| crystal | case | functional | remark | shortest Hf–O bond [Å] | maximum Hf–O bond length [Å] | d(Hf–N_ads) [Å] |
|---|---|---|---|---|---|---|
| hydroxylated monoclinic HfO2(-111), with 2.3 terminal OH and 2.3 bridging OH per nm² | surface Hf atom (bonded to 6 O, and to N of the adsorbate; 1.5 Å below the adsorbate-free surface's top heavy atom) beside the adsorbed product of the step O-Hf(NEt2)3* + H2O → O-Hf(NEt2)2(OH)* + HNEt2 (earlier: Hf(NEt2)4 binds at O-H and loses NEt2 as HNEt2), coverage 0.76 per nm² | r2SCAN+rVV10 | the product may have lower forms | 2.03 | 2.20 | 2.46 |